At the HSE06 on r2SCAN+rVV10 geometries level, antipolar orthorhombic (Pbca) ZrO2 with Al on 6.25% of the cation sites and Cl on 3.12% of the anion sites (stress-free, one quasi-random Zr30Al2O62Cl2 cell) (remark: not checked against measurements) shows a total energy difference with respect to the polar Pca2_1 polymorph of 21.3 meV per formula unit.